Computed values

Mg3Zn2Ga (Cmmm, #65) by DFT-r2SCAN -> bulk resistivity times mean free path along the axis where the product is largest 9.32 ×10⁻¹⁶ Ω m²
ZrMn6Ge5Sb (P-6m2, #187) by DFT-r2SCAN -> bulk resistivity times mean free path along the axis where the product is largest 56.6 ×10⁻¹⁶ Ω m²
IrPdPt6 (P4/mmm, #123) by DFT-r2SCAN -> bulk resistivity times mean free path along the axis where the product is largest 7.33 ×10⁻¹⁶ Ω m², transport spin polarisation 2 %
LiDySn (P63mc, #186) by DFT-r2SCAN -> bulk resistivity times mean free path along the axis where the product is largest 72.3 ×10⁻¹⁶ Ω m²
Nb4MoSb4 (I4/m, #87) by DFT-r2SCAN -> bulk resistivity times mean free path along the axis where the product is largest 59.5 ×10⁻¹⁶ Ω m²
SmCuAl (P-62m, #189) by DFT-r2SCAN -> bulk resistivity times mean free path along the axis where the product is largest 24.7 ×10⁻¹⁶ Ω m²
Y8RhPd2 (C2/m, #12) by DFT-r2SCAN -> bulk resistivity times mean free path along the axis where the product is largest 37.7 ×10⁻¹⁶ Ω m², transport spin polarisation 10 %
PdZnAl (I4mm, #107) by DFT-r2SCAN -> bulk resistivity times mean free path along the axis where the product is largest 14.2 ×10⁻¹⁶ Ω m²
Cu4Al (P21/m, #11) by DFT-r2SCAN -> bulk resistivity times mean free path along the axis where the product is largest 11.8 ×10⁻¹⁶ Ω m²
Pt5In (Cmmm) by DFT-r2SCAN -> bulk resistivity times mean free path along the axis where the product is largest 13.0 ×10⁻¹⁶ Ω m²
Nb4Ge2C (Pbam, #55) by DFT-r2SCAN -> bulk resistivity times mean free path along the axis where the product is largest 25.7 ×10⁻¹⁶ Ω m²
Nb4Ir5Zn (P4/mmm, #123) by DFT-r2SCAN -> bulk resistivity times mean free path along the axis where the product is largest 13.7 ×10⁻¹⁶ Ω m²
Ba10Al3Ge7 (P63/mcm) by DFT-r2SCAN -> bulk resistivity times mean free path along the axis where the product is largest 203 ×10⁻¹⁶ Ω m², transport spin polarisation 50 %
TiNbMo (I4mm) by DFT-r2SCAN -> bulk resistivity times mean free path along the axis where the product is largest 12.4 ×10⁻¹⁶ Ω m²
SrLaY2Ru (P4/mmm, #123) by DFT-r2SCAN -> bulk resistivity times mean free path along the axis where the product is largest 36.2 ×10⁻¹⁶ Ω m²
LaAlSn2 (P4/mmm, #123) by DFT-r2SCAN -> bulk resistivity times mean free path along the axis where the product is largest 13.8 ×10⁻¹⁶ Ω m²
LaFeC (Fmmm, #69) by r²SCAN+rVV10 -> bulk resistivity times mean free path along the axis where the product is largest 84.0 ×10⁻¹⁶ Ω m²
MgRhIrO6 (P-31c, #163) by DFT-r2SCAN -> bulk resistivity times mean free path along the axis where the product is largest 22.8 ×10⁻¹⁶ Ω m², transport spin polarisation 4 %
Mg2CuZn (P4/mmm, #123) by DFT-r2SCAN -> bulk resistivity times mean free path along the axis where the product is largest 9.81 ×10⁻¹⁶ Ω m²
AgSnGeS4 (Imma, #74) by DFT-r2SCAN -> bulk resistivity times mean free path along the axis where the product is largest 36.2 ×10⁻¹⁶ Ω m²
Y2ScRh3 (Cmmm, #65) by DFT-r2SCAN -> bulk resistivity times mean free path along the axis where the product is largest 18.4 ×10⁻¹⁶ Ω m²
Y3Zr2NbN6 (C2/m, #12) by DFT-r2SCAN -> bulk resistivity times mean free path along the axis where the product is largest 15.7 ×10⁻¹⁶ Ω m²
Nb2OsB2 (P4/mnc, #128) by DFT-r2SCAN -> bulk resistivity times mean free path along the axis where the product is largest 19.8 ×10⁻¹⁶ Ω m²
Ca2Cu7Ga3 (P2/m, #10) by DFT-r2SCAN -> bulk resistivity times mean free path along the axis where the product is largest 14.8 ×10⁻¹⁶ Ω m²
ErZnTl (P63/mmc, #194) by DFT-r2SCAN -> bulk resistivity times mean free path along the axis where the product is largest 31.4 ×10⁻¹⁶ Ω m²
ZrZnGe (I4/mmm, #139) by DFT-r2SCAN -> bulk resistivity times mean free path along the axis where the product is largest 27.6 ×10⁻¹⁶ Ω m²
La2PtTe (P63/mmc, #194) by r²SCAN+rVV10 -> bulk resistivity times mean free path along the axis where the product is largest 123 ×10⁻¹⁶ Ω m²
Gd4B3C4 (P2/m) by DFT-r2SCAN -> bulk resistivity times mean free path along the axis where the product is largest 94.8 ×10⁻¹⁶ Ω m²
Mg6Pd5Bi (Immm) by DFT-r2SCAN -> bulk resistivity times mean free path along the axis where the product is largest 16.4 ×10⁻¹⁶ Ω m²
SrRu2Ga2C (P4/mmm) by DFT-r2SCAN -> bulk resistivity times mean free path along the axis where the product is largest 32.0 ×10⁻¹⁶ Ω m²
PdGaSb (P42/mmc, #131) by DFT-r2SCAN -> bulk resistivity times mean free path along the axis where the product is largest 14.6 ×10⁻¹⁶ Ω m²
MnAu (P4/mmm) by DFT-r2SCAN -> bulk resistivity times mean free path along the axis where the product is largest 12.2 ×10⁻¹⁶ Ω m²